{"compound": "amorphous oxide of In and Ga in the atomic ratio 1:1", "system": "Ga atom (bonded to 4 O; 3.45 Å from the defect) at an O vacancy (charge +2; the missing O was bonded to 1 In and 2 Ga; nearest metals In at 2.4 Å, Ga at 2.9 Å, In at 3.3 Å, Ga at 3.4 Å and Ga at 3.5 Å)", "method": "HSE06 on r2SCAN geometries", "remark": "such values missed their lab check; a learned potential made the glass; includes a lasting rearrangement of the glass", "quadrupole coupling C_Q of ⁷¹Ga [MHz]": 11.5}
{"compound": "amorphous oxide of In and Ga in the atomic ratio 1:5", "system": "Ga atom (bonded to 4 O; 3.12 Å from the defect) at an O vacancy with two H 4.2 and 7.2 Å away (charge +2; as one H on metal and a hydroxyl; the missing O was bonded to 3 Ga; the metals nearest to the vacant site are Ga at 1.9 Å, Ga at 2.2 Å, Ga at 2.3 Å, Ga at 3.0 Å and Ga at 3.0 Å)", "method": "HSE06 on r2SCAN geometries", "remark": "such values missed their lab check; a learned potential made the glass", "quadrupole coupling C_Q of ⁷¹Ga [MHz]": 20.8}
{"compound": "In-Ga-Zn oxide (amorphous, 3:2:1 metal atomic ratio)", "system": "Ga atom (bonded to 4 O at 1.82 to 1.83 Å), defect-free, melt-quenched sample 5", "method": "HSE06 on r2SCAN geometries", "remark": "such values missed their lab check; a learned potential made the glass", "quadrupole coupling C_Q of ⁷¹Ga [MHz]": 8.2}
{"compound": "a-Ga2O3", "system": "Ga atom (bonded to 5 O; 3.23 Å from the defect) at an O vacancy (charge +2; the missing O was bonded to 3 Ga; nearest metals Ga at 2.1 Å, Ga at 2.1 Å, Ga at 2.2 Å, Ga at 3.1 Å and Ga at 3.1 Å)", "method": "LAK on r2SCAN geometries", "remark": "such values missed their lab check; a learned potential made the glass", "quadrupole coupling C_Q of ⁷¹Ga [MHz]": 14.8}
{"compound": "In-Ga-Zn oxide (amorphous, 1:4:1 metal atomic ratio)", "system": "Ga atom (bonded to 5 O; 3.70 Å from the defect) at interstitial H (charge +1; as a hydroxyl; nearest metals Ga at 2.4 Å, Zn at 2.5 Å, Ga at 3.1 Å, Ga at 3.2 Å and Ga at 3.3 Å)", "method": "LAK on r2SCAN geometries", "remark": "such values missed their lab check; a learned potential made the glass; includes a lasting rearrangement of the glass", "quadrupole coupling C_Q of ⁷¹Ga [MHz]": -7.3}
{"compound": "amorphous In-Ga-Zn oxide (In:Ga:Zn = 2:1:3)", "system": "Ga atom (bonded to 4 O; 3.87 Å from the defect) at interstitial H (charge -1; as H on metal; nearest metals Zn at 1.9 Å, In at 1.9 Å, Zn at 2.1 Å, Zn at 2.2 Å and In at 3.4 Å)", "method": "LAK on r2SCAN geometries", "remark": "such values missed their lab check; a learned potential made the glass; usually not the lowest form at this charge; includes a lasting rearrangement of the glass", "quadrupole coupling C_Q of ⁷¹Ga [MHz]": 16.3}
{"compound": "amorphous In-Ga-Zn oxide (In:Ga:Zn = 2:3:1)", "system": "Ga atom (bonded to 4 O at 1.82 to 1.91 Å) (the lower in coupling of 2 such), defect-free, quenched sample 7", "method": "DFT (r2SCAN)", "remark": "such values missed their lab check; a learned potential made the glass", "quadrupole coupling C_Q of ⁷¹Ga [MHz]": -12.2, "field-gradient asymmetry η": 0.77}
{"compound": "amorphous oxide of Ga and Zn in the atomic ratio 2:1", "system": "Ga atom (neighbours O at 1.79, 1.84, 1.86 and 1.92 Å; nearest metal Ga at 2.86 Å; 3.55 Å from the defect) at an O vacancy (charge +2; the missing O was bonded to 3 Ga; nearest metals Ga at 2.0 Å, Ga at 2.5 Å, Ga at 3.1 Å, Ga at 3.5 Å and Ga at 3.5 Å)", "method": "HSE06 on r2SCAN geometries", "remark": "such values missed their lab check; a learned potential made the glass; the sign means little, as η is near 1", "quadrupole coupling C_Q of ⁷¹Ga [MHz]": -21.9, "field-gradient asymmetry η": 0.94}
{"compound": "In-Ga-Zn oxide (amorphous, 3:1:1 metal atomic ratio)", "system": "Ga atom (bonded to 4 O; to 5 O without the defect; 2.44 Å from the defect) at an O vacancy (charge 0; the missing O was bonded to 1 In and 2 Ga; nearest metals In at 1.5 Å, Ga at 1.6 Å, Ga at 2.4 Å, Zn at 2.7 Å and In at 3.4 Å)", "method": "HSE06 on r2SCAN geometries", "remark": "such values missed their lab check; a learned potential made the glass", "quadrupole coupling C_Q of ⁷¹Ga [MHz]": -10.8}
{"compound": "In-Ga-Zn oxide (amorphous, 3:1:2 metal atomic ratio)", "system": "Ga atom (bonded to 4 O; 3.33 Å from the defect) at an O vacancy holding one H (charge -1; as H on metal; the missing O was bonded to 1 In, 1 Ga and 2 Zn; nearest metals Ga at 2.0 Å, Zn at 2.1 Å, Zn at 2.1 Å, In at 2.5 Å and Ga at 3.3 Å)", "method": "DFT (r2SCAN)", "remark": "such values missed their lab check; a learned potential made the glass; it may ionize in a larger cell; metals trap two of the electrons, and in HSE06 such forms are almost never as stable as charge +1", "quadrupole coupling C_Q of ⁷¹Ga [MHz]": 8.3, "field-gradient asymmetry η": 0.72}
{"compound": "In-Ga-Zn oxide (amorphous, 1:2:1 metal atomic ratio)", "system": "Ga atom (bonded to 4 O; 3.68 Å from the defect) at an O vacancy (charge +2; the missing O was bonded to 1 In, 1 Ga and 1 Zn; nearest metals In at 2.1 Å, Zn at 2.3 Å, Ga at 2.6 Å, Ga at 3.7 Å and Ga at 3.9 Å)", "method": "HSE06 on r2SCAN geometries", "remark": "such values missed their lab check; a learned potential made the glass", "quadrupole coupling C_Q of ⁷¹Ga [MHz]": 16.7}
{"compound": "amorphous Ga-Zn oxide (Ga:Zn = 5:1)", "system": "Ga atom (bonded to 4 O; 3.88 Å from the defect) at interstitial H (charge -1; as H on metal; nearest metals Zn at 1.6 Å, Ga at 1.7 Å, Ga at 3.0 Å, Ga at 3.1 Å and Ga at 3.6 Å)", "method": "HSE06 on r2SCAN geometries", "remark": "such values missed their lab check; a learned potential made the glass; usually not the lowest form at this charge", "quadrupole coupling C_Q of ⁷¹Ga [MHz]": -18.0}
{"compound": "amorphous oxide of In and Ga in the atomic ratio 1:2", "system": "Ga atom (bonded to 5 O at 1.84 to 2.05 Å), defect-free, melt-quenched sample 5", "method": "HSE06 on r2SCAN geometries", "remark": "such values missed their lab check; a learned potential made the glass", "quadrupole coupling C_Q of ⁷¹Ga [MHz]": -15.6}
{"compound": "In-Ga-Zn oxide (amorphous, 2:1:1 metal atomic ratio)", "system": "Ga atom (bonded to 4 O; to 5 O without the defect; 2.88 Å from the defect) at interstitial H (charge +1; as a hydroxyl; nearest metals Zn at 2.5 Å, In at 2.6 Å, Zn at 2.7 Å, Ga at 2.9 Å and Zn at 2.9 Å)", "method": "LAK on r2SCAN geometries", "remark": "such values missed their lab check; a learned potential made the glass; includes a lasting rearrangement of the glass", "quadrupole coupling C_Q of ⁷¹Ga [MHz]": -30.2}
{"compound": "amorphous Ga-Zn oxide (Ga:Zn = 1:1)", "system": "Ga atom (neighbours O at 1.81, 1.83, 1.85 and 1.87 Å; nearest metal Zn at 3.17 Å; 2.56 Å from the defect) at interstitial H (charge +1; as a hydroxyl; nearest metals Ga at 2.4 Å, Zn at 2.5 Å, Ga at 2.6 Å, Zn at 3.1 Å and Zn at 3.1 Å)", "method": "DFT (r2SCAN)", "remark": "such values missed their lab check; a learned potential made the glass; includes a lasting rearrangement of the glass", "quadrupole coupling C_Q of ⁷¹Ga [MHz]": -13.4, "field-gradient asymmetry η": 0.73}
{"compound": "a-InGaZnO4 model prepared by cooling at 3 K/ps", "system": "Ga atom (bonded to 4 O; 3.78 Å from the defect) at an O vacancy (charge 0; the missing O was bonded to 2 In and 1 Ga; nearest metals In at 1.4 Å, In at 2.3 Å, Ga at 2.4 Å, In at 3.1 Å and Zn at 3.2 Å)", "method": "HSE06 on r2SCAN geometries", "remark": "such values missed their lab check; a learned potential made the glass", "quadrupole coupling C_Q of ⁷¹Ga [MHz]": 19.9}
{"compound": "In-Ga-Zn oxide (amorphous, 10:1:1 metal atomic ratio)", "system": "Ga atom (bonded to 4 O; 3.90 Å from the defect) at an O vacancy (charge +2; the missing O was bonded to 2 In and 1 Zn; nearest metals In at 2.4 Å, Zn at 2.5 Å, In at 2.6 Å, In at 3.3 Å and In at 3.6 Å)", "method": "HSE06 on r2SCAN geometries", "remark": "such values missed their lab check; a learned potential made the glass; the structure isn't a minimum in HSE06; includes a lasting rearrangement of the glass", "quadrupole coupling C_Q of ⁷¹Ga [MHz]": 20.8}
{"compound": "amorphous oxide of Ga and Zn in the atomic ratio 1:2", "system": "Ga atom (bonded to 4 O at 1.82 to 1.86 Å) (the higher in coupling of 2 such), defect-free, melt-quenched sample 7", "method": "DFT (r2SCAN)", "remark": "such values missed their lab check; a learned potential made the glass", "quadrupole coupling C_Q of ⁷¹Ga [MHz]": 10.9, "field-gradient asymmetry η": 0.59}
{"compound": "amorphous oxide of In and Ga in the atomic ratio 3:1", "system": "Ga atom (with a share of the trapped electrons; neighbours O at 1.90, 1.91 and 1.98 Å; nearest metal Ga at 2.70 Å; 3.89 Å from the defect) at interstitial H (charge -1; as a hydroxyl; nearest metals In at 2.6 Å, In at 2.6 Å, In at 2.7 Å, In at 2.7 Å and In at 3.1 Å)", "method": "HSE06 on r2SCAN geometries", "remark": "such values missed their lab check; a learned potential made the glass; metals trap two of the electrons, and in HSE06 such forms are almost never as stable as charge +1; includes a lasting rearrangement of the glass", "quadrupole coupling C_Q of ⁷¹Ga [MHz]": -21.7, "field-gradient asymmetry η": 0.34}
{"compound": "In-Ga-Zn oxide (amorphous, 1:3:6 metal atomic ratio)", "system": "Ga atom (bonded to 4 O; 2.80 Å from the defect) at interstitial H (charge -1; as a hydroxyl; nearest metals Zn at 2.4 Å, Ga at 2.4 Å, Ga at 2.6 Å, Ga at 2.8 Å and Zn at 3.1 Å)", "method": "LAK on r2SCAN geometries", "remark": "such values missed their lab check; a learned potential made the glass; metals trap two of the electrons, and in HSE06 such forms are almost never as stable as charge +1", "quadrupole coupling C_Q of ⁷¹Ga [MHz]": -18.6}
{"compound": "amorphous oxide of In and Ga in the atomic ratio 2:1", "system": "Ga atom (with a share of the trapped electrons; neighbours O at 1.87, 1.95 and 1.97 Å; nearest metal In at 2.65 Å; 1.81 Å from the defect) at an O vacancy holding one H (charge -1; as H on metal; the missing O was bonded to 2 In and 1 Ga; nearest metals In at 1.6 Å, Ga at 1.8 Å, In at 2.2 Å, In at 3.5 Å and In at 3.5 Å)", "method": "DFT (r2SCAN)", "remark": "such values missed their lab check; a learned potential made the glass; it may ionize in a larger cell; metals trap two of the electrons, and in HSE06 such forms are almost never as stable as charge +1", "quadrupole coupling C_Q of ⁷¹Ga [MHz]": 17.8, "field-gradient asymmetry η": 0.24}
{"compound": "amorphous In-Ga-Zn oxide (In:Ga:Zn = 1:1:2)", "system": "Ga atom (bonded to 4 O; 3.25 Å from the defect) at an O vacancy holding one H (charge -1; as H on metal; the missing O was bonded to 2 In and 2 Zn; nearest metals Zn at 1.9 Å, In at 2.1 Å, Zn at 2.7 Å, In at 3.0 Å and Ga at 3.2 Å)", "method": "DFT (r2SCAN)", "remark": "such values missed their lab check; a learned potential made the glass; metals trap two of the electrons, and in HSE06 such forms are almost never as stable as charge +1", "quadrupole coupling C_Q of ⁷¹Ga [MHz]": 16.1, "field-gradient asymmetry η": 0.47}
{"compound": "amorphous In-Ga-Zn oxide (In:Ga:Zn = 5:1:6)", "system": "Ga atom (bonded to 5 O; 3.69 Å from the defect) at an O vacancy (charge 0; the missing O was bonded to 2 In and 2 Zn; nearest metals In at 1.8 Å, In at 1.9 Å, Zn at 2.0 Å, Zn at 2.6 Å and Ga at 3.7 Å)", "method": "LAK on r2SCAN geometries", "remark": "such values missed their lab check; a learned potential made the glass", "quadrupole coupling C_Q of ⁷¹Ga [MHz]": -10.7}